Computed values

HSE06 predicts that the N_O-Liᵢ associate in α-quartz silica (space group P3₂21) (charge -1, spin 1/2, about C1 symmetry, nucleus: Si with 4 O at 1.60 to 1.62 Å, 3.14 Å from the atom with the most spin) (remark: this charge is never the stable one; the isotropic part lacks core polarization) has a smallest-magnitude principal value of the ²⁹Si hyperfine tensor of -27.8 MHz, a median-magnitude eigenvalue of A(²⁹Si) of -27.9 MHz and a ²⁹Si HF tensor principal value Aii (largest in magnitude) of -31.8 MHz.